Compound; Symmetry; System; Functional; Remark; ΔE_sub [eV]
Pd13Al9; P-3m1; Zn dopant on an Al site (site 1 of 3), 1 in every 18 substituted; PBEsol; doubtful; 0.72
Zr3InN; Cmcm; P dopant on a N site, 1 in every 6 substituted; PBEsol; -; 1.58
WAlO4; C2/m; Re dopant on a W site, 1 in every 6 substituted; PBEsol; doubtful: two programs disagree under PBEsol; 1.88
rhombohedral Bi2Te3; R-3m; Ta substituting for Bi, 1 in 14; r2SCAN; doubtful: it includes the strain energy of another functional's geometry; 0.94
Y5ScN6; C2/m; Si dopant on a N site (site 2 of 2), 1 in every 24 substituted; r2SCAN+D3(BJ)-ATM; -; 6.43
SnGe12Si3; Pm; Al dopant on a Ge site (site 9 of 12), 1 in every 24 substituted; PBEsol; -; 0.39
Sn2PtSe6; C2/m; Cl dopant on a Se site (next to 1 Pt and 2 Sn), 1 in every 18 substituted; rVV10; -; -0.66
Hf2Pt2Se5Te3; Pm; Sb dopant on a Se site (site 3 of 5), 1 in every 10 substituted; r2SCAN+D3(BJ); -; 1.84
VW3N4; Pmm2; Bi substituting for W (site 1 of 3), 1 in 12; r2SCAN; -; 5.10
FeCo2Ga; Fm-3m; Mo dopant on a Fe site, 1 in every 8 substituted; r2SCAN+rVV10; -; 0.80
PtTe; R-3m; Sn substituting for Te, 1 in 14; MACE-MPA-0 (machine-learned potential); doubtful: it includes the strain energy of another functional's geometry; 0.15
IrGe4; P3121; Au substituting for Ir, 1 in 6; r2SCAN-L; doubtful: it includes the strain energy of another functional's geometry; 1.82
WMoSSe3; Pmm2; Sb dopant on a S site, 1 in every 8 substituted; PBEsol; doubtful: it includes the strain energy of another functional's geometry; 2.64
HfZrCN; P4mm; Sn dopant on a Zr site (next to 2 C and 4 N), 1 in every 12 substituted; optB88-vdW; doubtful: it includes the strain energy of another functional's geometry; 6.76
GaAlO3; Cm; Pb dopant on a Ga site (site 2 of 3), 1 in every 9 substituted; r2SCAN; -; 3.75
skippenite (Bi2Se2Te); -; Pt dopant on a Bi site, 1 in every 14 substituted; PET-OMat-S+D3(BJ) (machine-learned potential); -; 0.95
CdIn2O4; I41/amd; As substituting for Cd, 1 in 4; HSE06; doubtful: the cell isn't fully relaxed; 2.67
tetragonal GeO2; -; Pt dopant on a Ge site, 1 in every 8 substituted; AM05; doubtful: it includes the strain energy of another functional's geometry; 3.53
Ga2Al3P5; C2; Si substituting for Al (site 2 of 2), 1 in 9; PBEsol; -; 1.59
Ga6As5Sb; Pmm2; Sn dopant on an As site (site 2 of 3), 1 in every 20 substituted; PET-OMAD-S (machine-learned potential); -; 1.26
AgAsO3; R-3; Cu dopant on an Ag site, 1 in every 8 substituted; HSE06; doubtful: it includes the strain energy of another functional's geometry; -0.19
PdAl3; P21/m; Si dopant on an Al site (3-fold site), 1 in every 36 substituted; HSE06; -; 1.27
Sr5Cu3; Fmmm; Mn substituting for Cu (8-fold site), 1 in 12; r2SCAN; -; 0.47
HgZn2S2Se; P3m1; Ag dopant on a Hg site, 1 in every 4 substituted; r2SCAN+D3(BJ)-ATM; -; 0.72